DFT results

When the addition channel of the gas-phase MoO2F2 + H2O reaction leading to MoO(OH)2F2 is calculated with ωB97X-D3(BJ), the H-O distance (broken bond, in the product) is 2.82 Å, the H-O Mayer bond order (broken bond, in the product) is 0.00, the Mo-O distance (new bond in the product) is 1.89 Å, the Mo-O Mayer bond order (new bond in the product) is 1.00, the H-O distance (new bond in the product) is 0.97 Å and the H-O Mayer bond order (new bond in the product) is 0.94.
We ran ωB97X-D3(BJ) on the gas-phase reaction Hf(MeCp)2(CH3)2 + SiH3OH → Hf(OSiH3)(MeCp)2(CH3) + CH4 (second reactant: a molecular model of a lone silanol, in its smallest model; surface modeled: silica) and found that its H-O distance (reacting bond in the second reactant) is 0.96 Å and its H-O Mayer bond order (reacting bond in the second reactant) is 0.94.
We ran ωB97X-D3(BJ) on the product-side complex on the gas-phase pathway from CH3CH2OH + Si(OCH3)(OSiH3)3 to CH3OH + Si(OSiH3)3(OCH2CH3) (singlet; second reactant: a molecular model of a methoxy group; surface modeled: silica) and found that its H-O distance (bond that the reaction breaks) is 2.03 Å, its H-O Mayer bond order (bond that the reaction breaks) is 0.03, its Si-O distance (bond that the reaction breaks) is 2.97 Å, its Si-O Mayer bond order (bond that the reaction breaks) is 0.05, its H-O distance (bond that the reaction forms) is 0.97 Å and its H-O Mayer bond order (bond that the reaction forms) is 0.94.
When the precursor complex for gas-phase conversion of Si(CH3)3(OCH3) and SiH3OH into Si(CH3)3(OSiH3) and CH3OH (singlet; second reactant: a molecular model of a lone silanol, in its smallest model; surface modeled: silica) is calculated with ωB97X-D3(BJ), the H-O distance (bond that the reaction forms) is 1.82 Å and the H-O Mayer bond order (bond that the reaction forms) is 0.05.